Simulation summary

Q: What does DFT (r2SCAN) give for Au₂Cd₃Ho₃Rh (space group P6̄2m)?
A: The ρ is 11.33 g/cm^3, the E_hull (compound itself excluded from the hull) is 18 meV atom⁻¹ and the DOS(E_F) is 0.84 per eV per atom.

Q: What does r2SCAN+rVV10 give for CaGaRh₂Si (space group I4mm)?
A: The ρ is 6.64 g/cm^3, the E_hull (compound itself excluded from the hull) is -16 meV atom⁻¹, the crystal binding energy relative to isolated atoms is 5.26 eV/atom and the DOS(E_F) is 0.38 per eV per atom.

Q: What does DFT (r2SCAN) give for Li3SrGa8 (space group P6/mmm)?
A: The ρ is 4.93 g/cm^3, the crystal binding energy relative to isolated atoms is 2.79 eV/atom and the DOS(E_F) is 0.21 per eV per atom.

Q: What does r2SCAN+U give for lanthanum cobalt oxide (LaCoO₃) (space group R3m)?
A: The ρ is 5.75 g/cm^3, the E_hull (compound itself excluded from the hull) is 244 meV atom⁻¹ and the DOS(E_F) is 0.06 per eV per atom.
Measurements on LaCoO3 (perovskite, R-3c) find a density of 7.3 g/cm³ (from unit-cell volume).

Task: estimate the r2SCAN+rVV10 result for barium zirconium selenide (BaZrSe₃) (space group Cmcm).
Answer: ρ 5.64 g/cm^3, E_hull (compound itself excluded from the hull) 32 meV atom⁻¹ and crystal binding energy relative to isolated atoms 5.18 eV/atom

Q: What does DFT (r2SCAN) give for LuSc3(BO3)4 (space group R32)?
A: The ρ is 4.24 g/cm^3, the E_hull (compound itself excluded from the hull) is 27 meV atom⁻¹ and the crystal binding energy relative to isolated atoms is 7.02 eV/atom.

Task: estimate the r2SCAN+U result for Li2MnI4 (space group I-42m).
Answer: ρ 3.70 g/cm^3 and E_hull (compound itself excluded from the hull) 17 meV atom⁻¹

Q: What does DFT (r2SCAN) give for LuCuAs2 (space group P4/nmm)?
A: The ρ is 8.99 g/cm^3, the E_hull (compound itself excluded from the hull) is 1 meV atom⁻¹ and the DOS(E_F) is 0.18 per eV per atom.